First-principles data

Sr3Pb2SnSe6 in C2/m
functional: r2SCAN+rVV10
atomic volume: 29.6 Å3/atom

PdPt₂Te₂ in P-1, #2
functional: r²SCAN
atomic volume: 20.1 Å3/atom

ZnMnFe₄O₈ in F-43m, #216
functional: r2SCAN+U
electron effective mass m*: 1.60 m_e

C₁₂H₁₃NO₄ in P-1, #2
functional: r2SCAN+rVV10 shifted to the HSE06 gap
n(589 nm) at 51° from the a axis: 1.51
RI at 589 nm (vibration direction 36° from b): 1.88
n(589 nm) at 39° from the a axis: 2.17

LaNiZnGa₂ in Imm2, #44
functional: r²SCAN
enthalpy of formation: -0.55 eV per atom

Ta5VPt2 in P-4m2
functional: r²SCAN
calculated Eg^SOC: 0.00 eV

PrRu₄B₄ in I4₁/acd, #142
functional: r²SCAN
density of electronic states at εF: 0.76 per eV per atom

MnPd₈Cu₂ in C2/m, #12
functional: r²SCAN
shear modulus G: 55.5 GPa
Young's modulus E: 150 GPa
Poisson's ratio σ: 0.35
crystallographic density Dx: 10.9 g/cm3
bulk modulus under hydrostatic loading: 172 GPa
universal anisotropic index: 1.6

GaTaOBr₄ in C2, #5
functional: r2SCAN+rVV10
electric field gradient (EFG) Vzz at gallium nuclei: -0.64 ×10²¹ V/m²
asymmetry parameter of the electric field gradient at Ga: 0.63
magnitude of the Ga quadrupole coupling constant: 2.66 MHz
maximum gallium nuclear quadrupole resonance (NQR) frequency: 1.42 MHz
electric field gradient (EFG) Vzz at tantalum nuclei: -64.5 ×10²¹ V/m²
asymmetry parameter of the electric field gradient at Ta: 0.03

Cs3Tl2Te4 in C2/c
functional: r2SCAN+rVV10
normalized first moment of the occupied Te 5s projected density of states about EF: -10.59 eV
Te 5p PDOS per atom integrated over occupied states: 4.7
normalized first moment of the occupied Te 5p projected density of states about EF: -1.75 eV

TlCoPaSe₃ in Cmcm, #63
functional: r2SCAN+rVV10
avg. Bader vol. (Tl): 29.0 Å3
avg. Bader vol. (Co): 14.2 Å3
avg. Bader vol. (Pa): 20.1 Å3
avg. Bader vol. (Se): 29.3 Å3

Na₂TlGaBr₄ in P2/m, #10
functional: r2SCAN+rVV10
effective electron mass at 7° to the ab-plane normal: 0.48 m_e
electron effective mass perpendicular to that direction: 0.68 m_e

W₂Mn₃Si in R-3m, #166
functional: r²SCAN
magnetic moment: 0.00 μB/atom

Cu₂HgSnTe₃Se in Cm, #8
functional: r2SCAN+rVV10
bulk modulus K: 54 GPa

Sr₂AuTe in Cmcm, #63
functional: r2SCAN+rVV10
CIELAB lightness L*: 56
CIE a*: -3
b* value: -14
C* value in CIELAB color space: 14

Sr₂YCu₂NbO₈ in P4/mmm, #123
functional: r²SCAN
avg. Bader vol. (Sr): 16.6 Å3
avg. Bader vol. (Y): 12.0 Å3
avg. Bader vol. (Cu): 9.5 Å3
avg. Bader vol. (Nb): 8.4 Å3
avg. Bader vol. (O): 12.7 Å3